HSE06 ΔSCF on r2SCAN geometries run on 4H-SiC, sulfur–silicon defect pair (S_C–Si_C), 4H polytype, charge 0, on the C site with 4 Si at 1.88 to 1.90 Å and the C site with 4 Si at 1.89 Å, atom: Si with 4 Si at 2.14 to 2.16 Å, part of the defect (remark: such values missed their lab check; the frozen core may make Si's shifts 10 to 20% too large) finished: Si 2p core-level shift with respect to the site-averaged pristine bulk value = -2.78 eV
PBEsol ΔSCF on HSE06 geometries run on 4H-SiC/SiO₂ heterostructure formed on the polar faces, Si atom (bonded to 1 O at 1.66 Å and 2 C at 1.88 Å; 1.8 Å from the defect's centre; 0.9 Å into the 4H-SiC from the interface at the Si face (0001) of 4H-SiC) at a C vacancy (charge 0; 1.3 Å into the 4H-SiC from the interface at the Si face (0001) of 4H-SiC) in a stack (remark: atoms' shifts narrowly missed their lab check; one small model of the interface; atoms move off their sites; the frozen core made Si's shifts 12% too large in test molecules) finished: defect-induced shift in the Si 2p binding energy of the same atom = -0.22 eV, contribution of initial-state effects to the silicon 2p XPS shift compared with the same atom without the defect = 0.26 eV, core-hole screening contribution to the Si 2p shift with respect to the same atom in the absence of the defect = -0.48 eV
r2SCAN ΔSCF on HSE06 geometries run on Si₄O₅N₂/Si(001), Si atom (bonded to 1 F at 1.58 Å, 2 O at 1.64 to 1.65 Å and 1 N at 1.75 Å; bonded to the added F; 2.4 Å into the amorphous Si4O5N2 from the interface) at an O vacancy with added F (charge 0; spin moment 1 μB; 2.1 Å into the amorphous Si4O5N2 from the interface) in a stack (remark: atoms' shifts narrowly missed their lab check; one small model of the interface; the mean of any spin-split line; the frozen core made Si's shifts 12% too large in test molecules) finished: defect-induced shift in the Si 2p binding energy of the same atom = 0.40 eV